DFT results

formula & symmetry & case & theory & remark & result \\
\hline
tetragonal MgSc$_{2}$Zn & P4/mmm & - & OFR2 & doubtful: it includes the strain energy of another functional's geometry & formation energy -0.21 eV atom⁻¹ \\
CaBiO2I & Cmcm & (110) surface, 5.2 Å film & r2SCAN+rVV10 & - & E$_{surf}$ 0.76 J/m^2 \\